ωB97M-V/SMD//B3LYP-D4 run on the aqueous cleavage of the Si-Ge bond of Si(GeH3)(OH)F-GeH3 (a cluster model of SiGe) by HF2⁻, 3 further explicit waters, etchant at 1 mol/L, associative path (remark: this method missed its lab check; the vibrations don't confirm a saddle; ωB97M-V's barriers for Ge and SiGe are far above those from measured etch rates) finished: Gibbs free energy of activation ΔG‡ at 25 °C for the greatest climb from the reactants or any previously reached minimum = 35.1 kJ/mol, per-bond log10 TST rate (rate in s⁻¹) for 1 M etchant at T = 25 °C = 6.6, log10 of the dilute-limit bimolecular TST rate constant per bond in M⁻¹ s⁻¹ at 25 °C = 6.6
ωB97M-V/SMD//B3LYP-D4 run on the aqueous cleavage of the Si-Si bond of Si(SiH3)2(OH)-SiH3 (a cluster model of silicon) by NH3, 3 further explicit waters, etchant at 1 mol/L, an alternative to the lowest path found, direct path with no adduct (remark: this method missed its lab check) finished: Gibbs free energy of activation ΔG‡ at 25 °C for the greatest climb from the reactants or any previously reached minimum = 117.5 kJ/mol
ωB97M-V/SMD//B3LYP-D4 run on water-induced Si–O bond scission in aqueous Si(OH)3-OSi(OSiH3)3 (a molecular model of SiO2), alternative associative route rather than the lowest found, in neat water with 3 additional explicit waters (remark: this method missed its lab check) finished: Gibbs free energy of activation ΔG‡ at 25 °C for the greatest climb from the reactants or any previously reached minimum = 78.2 kJ/mol
r2SCAN-D4/SMD//B3LYP-D4 run on oxidative attack of HO2⁻ on the Si–Si bond of the Si(SiH3)F2–SiH3 cluster model of Si in water, with 1 more explicit water and 1 M etchant, oxidation over multiple steps (remark: this method missed its lab check; with so few waters the barrier may be far off) finished: Gibbs free energy of activation ΔG‡ at 25 °C for the greatest climb from the reactants or any previously reached minimum = 20.2 kJ/mol, per-bond log10 TST rate (rate in s⁻¹) for 1 M etchant at T = 25 °C = 9.3
r2SCAN-D4/SMD//B3LYP-D4 run on Si-H cleavage by OH⁻(aq) in Si(SiH3)3-H (cluster model for Si), 1 extra explicit water, etchant concentration 1 mol dm⁻³, secondary associative pathway (the lowest path found is another) (remark: this method missed its lab check; with so few waters the barrier may be far off) finished: Gibbs free energy of activation ΔG‡ at 25 °C for the greatest climb from the reactants or any previously reached minimum = 49.1 kJ/mol
r2SCAN-D4/SMD//B3LYP-D4 run on the aqueous cleavage of the Si-Si bond of SiHF-Si on an edge of a ten-atom cage cut from silicon and capped with H, as on a (100) face (a cluster model of silicon) by water (helped by H3PO4), 3 further explicit waters, etchant at 1 mol/L, an alternative to the lowest path found, associative path (remark: this method missed its lab check) finished: Gibbs free energy of activation ΔG‡ at 25 °C for the greatest climb from the reactants or any previously reached minimum = 98.6 kJ/mol
ωB97M-V/SMD//B3LYP-D4 run on Si-N bond breaking by H2O (H3PO4-assisted, aqueous, Si3N4 cluster model Si(OH)3-NHSi(NH2)3), associative pathway, 3 additional explicit waters, etchant concentration 1 mol/L (remark: this method missed its lab check; ωB97M-V's Si-N barriers are far below those from measured etch rates) finished: Gibbs free energy of activation ΔG‡ at 25 °C for the greatest climb from the reactants or any previously reached minimum = 65.7 kJ/mol, per-bond log10 TST rate (rate in s⁻¹) for 1 M etchant at T = 25 °C = 1.3, log10 of the dilute-limit bimolecular TST rate constant per bond in M⁻¹ s⁻¹ at 25 °C = 5.5
r2SCAN-D4/SMD//B3LYP-D4 run on hydrolysis by water of the Si-Si bond of SiH3-SiH3 in aqueous solution (cluster model of silicon), neat H₂O, associative path, 6 added explicit H₂O (remark: this method missed its lab check) finished: Gibbs free energy of activation ΔG‡ at 25 °C for the greatest climb from the reactants or any previously reached minimum = 113.6 kJ/mol, log10 of the Eyring rate constant per bond (s⁻¹) in pure water at 25 °C = -7.1
PBE0-D3(BJ)/SMD//B3LYP-D4 run on B-O cleavage by aqueous HF2⁻ etchant in a B(OH)2-OSi(OH)3 cluster model of BSG (borosilicate glass), associative pathway, 2 additional explicit waters, etchant concentration 1 mol/L (remark: this method missed its lab check) finished: Gibbs free energy of activation ΔG‡ at 25 °C for the greatest climb from the reactants or any previously reached minimum = 46.5 kJ/mol, per-bond log10 TST rate (rate in s⁻¹) for 1 M etchant at T = 25 °C = 4.7
ωB97M-V/C-PCM//B3LYP-D4 run on water-induced Si–O bond scission in aqueous Si(OH)2F-OSi(OH)3 (a molecular model of SiO2), neat H₂O, associative path, 2 added explicit H₂O (remark: this method missed its lab check) finished: Gibbs free energy of activation ΔG‡ at 25 °C for the greatest climb from the reactants or any previously reached minimum = 61.6 kJ/mol, log10 of the Eyring rate constant per bond (s⁻¹) in pure water at 25 °C = 2.0
PBE0-D3(BJ)/SMD//B3LYP-D4 run on the aqueous cleavage of the Si-O bond of Si(OSiH3)(OH)2-OH (a cluster model of SiO2) by H3PO4 with H3O⁺, 3 further explicit waters, etchant at 1 mol/L, its parts already together, associative path (remark: this method missed its lab check) finished: Gibbs free energy of activation ΔG‡ at 25 °C for the greatest climb from the reactants or any previously reached minimum = 68.3 kJ/mol, lg(k/s⁻¹) per bond from Eyring theory at 25 °C and c(preassociated etchant) = 1 mol/L = 0.8
LC-ωPBE-D3(BJ)/SMD//B3LYP-D4 run on the aqueous cleavage of the Si-O bond of Si(OH)3-OGe(OH)3 (a cluster model of SiGe's oxide) by HF2⁻ with NH4⁺, 3 further explicit waters, etchant at 1 mol/L, its parts already together, associative path (remark: this method missed its lab check) finished: Gibbs free energy of activation ΔG‡ at 25 °C for the greatest climb from the reactants or any previously reached minimum = 47.4 kJ/mol, lg(k/s⁻¹) per bond from Eyring theory at 25 °C and c(preassociated etchant) = 1 mol/L = 4.5
PBE0-D3(BJ)/SMD//B3LYP-D4 run on aqueous oxidation of the Si-Sb bond of SiH2(OH)-SbH2 (a cluster model of antimony-doped silicon) by H2O2 with HCl, 3 explicit H2O added, c(etchant) = 1 mol/L, etchant parts already associated, alternative path other than the lowest, multistep oxidation (remark: this method missed its lab check; rough, as a constrained structure stands in for a saddle) finished: Gibbs free energy of activation ΔG‡ at 25 °C for the greatest climb from the reactants or any previously reached minimum = 73.7 kJ/mol
PBE0-D3(BJ)/SMD//B3LYP-D4 run on H3PO4-induced splitting of SiF3-OSi(OH)3 (SiO2 model cluster) at its Si–O bond under aqueous conditions, 1 extra explicit H2O, etchant concentration 1 mol/L, stepwise via adduct (remark: this method missed its lab check) finished: Gibbs free energy of activation ΔG‡ at 25 °C for the greatest climb from the reactants or any previously reached minimum = 45.8 kJ/mol, per-bond log10 TST rate (rate in s⁻¹) for 1 M etchant at T = 25 °C = 4.8
LC-ωPBE-D3(BJ)/SMD//B3LYP-D4 run on the aqueous cleavage of the Ta-O bond of TaO(OH)2-OTaO(OH)2 (a cluster model of Ta2O5) by HF2⁻, 3 further explicit waters, etchant at 1 mol/L, a path on which the metal first binds the new group (remark: this method missed its lab check; the metal has fewer neighbors than in many solids, so may react far more easily than its film; the metal may hold too few waters; ωB97M-V's barriers on metals are below measured ones; forms with a further bridge, which can be much lower, were left out) finished: Gibbs free energy of activation ΔG‡ at 25 °C for the greatest climb from the reactants or any previously reached minimum = 67.5 kJ/mol, per-bond log10 TST rate (rate in s⁻¹) for 1 M etchant at T = 25 °C = 1.0
r2SCAN-D4/SMD//B3LYP-D4 run on Ti–O bond cleavage by F⁻ in the titanium silicate cluster model TiF3-OSi(OH)3 in aqueous solution, 1 M etchant, 3 more waters treated explicitly, bond from the metal to the incoming group forms first (remark: this method missed its lab check; the metal has fewer neighbors than in many solids, so may react far more easily than its film; the metal may hold too few waters; ωB97M-V's barriers on metals are below measured ones; forms with a further bridge, which can be much lower, were left out) finished: Gibbs free energy of activation ΔG‡ at 25 °C for the greatest climb from the reactants or any previously reached minimum = 36.2 kJ/mol, per-bond log10 TST rate (rate in s⁻¹) for 1 M etchant at T = 25 °C = 6.4
PBE0-D3(BJ)/SMD//B3LYP-D4 run on the aqueous cleavage of the Si-B bond of SiH2(OH)-BH3⁻ (a cluster model of boron-doped silicon) by water (helped by H3PO4), 3 further explicit waters, etchant at 1 mol/L, direct path with no adduct (remark: this method missed its lab check) finished: Gibbs free energy of activation ΔG‡ at 25 °C for the greatest climb from the reactants or any previously reached minimum = 64.7 kJ/mol, per-bond log10 TST rate (rate in s⁻¹) for 1 M etchant at T = 25 °C = 1.5
LC-ωPBE-D3(BJ)/SMD//B3LYP-D4 run on the aqueous cleavage of the Si-N bond of Si(NH2)3-NH2 (a cluster model of silicon nitride) by H3PO4, 4 further explicit waters, etchant at 1 mol/L, a second alternative to the lowest path found, associative path (remark: this method missed its lab check; ωB97M-V's Si-N barriers are far below those from measured etch rates) finished: Gibbs free energy of activation ΔG‡ at 25 °C for the greatest climb from the reactants or any previously reached minimum = 56.7 kJ/mol
PBE0-D3(BJ)/SMD//B3LYP-D4 run on aqueous oxidation of the Ge-Ge bond of GeH3-GeH3 (a cluster model of germanium) by H2O2 with HF, 3 additional explicit water molecules, 1 M preassociated etchant, single-step oxidation (remark: this method missed its lab check; B3LYP-D4 and ωB97M-V disagree, so the saddle may be misplaced; ωB97M-V's barriers for Ge and SiGe are far above those from measured etch rates) finished: Gibbs free energy of activation ΔG‡ at 25 °C for the greatest climb from the reactants or any previously reached minimum = 145.9 kJ/mol, lg(k/s⁻¹) per bond from Eyring theory at 25 °C and c(preassociated etchant) = 1 mol/L = -12.8
r2SCAN-D4/SMD//B3LYP-D4 run on the aqueous cleavage of the Si-O bond of Si(OH)3-OSi(OSiH3)3 (a cluster model of SiO2) by H3PO4, 3 further explicit waters, etchant at 1 mol/L, associative path (remark: this method missed its lab check) finished: Gibbs free energy of activation ΔG‡ at 25 °C for the greatest climb from the reactants or any previously reached minimum = 66.4 kJ/mol, per-bond log10 TST rate (rate in s⁻¹) for 1 M etchant at T = 25 °C = 1.2
PBE0-D3(BJ)/SMD//B3LYP-D4 run on aqueous Zr-O scission with H2O2 as the etching species (no O-O cleavage, Zr(OH)2F-OZr(OH)3 cluster for ZrO2), 1 M etchant, 3 more waters treated explicitly, bond from the metal to the incoming group forms first (remark: this method missed its lab check; the metal has fewer neighbors than in many solids, so may react far more easily than its film; the metal may hold too few waters; ωB97M-V's barriers on metals are below measured ones; forms with a further bridge, which can be much lower, were left out) finished: Gibbs free energy of activation ΔG‡ at 25 °C for the greatest climb from the reactants or any previously reached minimum = 46.6 kJ/mol, per-bond log10 TST rate (rate in s⁻¹) for 1 M etchant at T = 25 °C = 4.6
DLPNO-CCSD(T)/CBS//B3LYP-D4 plus ωB97M-V/SMD solvation run on HF-induced splitting of Si(OH)F2-OSiH3 (SiO2 model cluster) at its Si–O bond under aqueous conditions, associative pathway, 2 additional explicit waters, etchant concentration 1 mol/L (remark: this method missed its lab check) finished: Gibbs free energy of activation ΔG‡ at 25 °C for the greatest climb from the reactants or any previously reached minimum = 47.7 kJ/mol, per-bond log10 TST rate (rate in s⁻¹) for 1 M etchant at T = 25 °C = 4.4
ωB97M-V/C-PCM//B3LYP-D4 run on HBr-induced splitting of Al(OH)2(H2O)-NHAl(OH)2(H2O) (AlN model cluster) at its Al–N bond under aqueous conditions, 3 additional explicit water molecules, 1 M preassociated etchant, incoming ligand binds to the metal first (remark: this method missed its lab check; the metal has fewer neighbors than in many solids, so may react far more easily than its film; the metal may hold too few waters; ωB97M-V's barriers on metals are below measured ones; forms with a further bridge, which can be much lower, were left out) finished: Gibbs free energy of activation ΔG‡ at 25 °C for the greatest climb from the reactants or any previously reached minimum = 81.2 kJ/mol, lg(k/s⁻¹) per bond from Eyring theory at 25 °C and c(preassociated etchant) = 1 mol/L = -1.4
ωB97M-V/C-PCM//B3LYP-D4 run on Si–O bond cleavage in Si(OH)3-OGe(OH)3 (a cluster model of SiGe oxide) by H3PO4 and H3O⁺ in aqueous solution, associative route in 1 M pre-associated etchant with 3 extra explicit solvent waters (remark: this method missed its lab check) finished: Gibbs free energy of activation ΔG‡ at 25 °C for the greatest climb from the reactants or any previously reached minimum = 70.4 kJ/mol, lg(k/s⁻¹) per bond from Eyring theory at 25 °C and c(preassociated etchant) = 1 mol/L = 0.5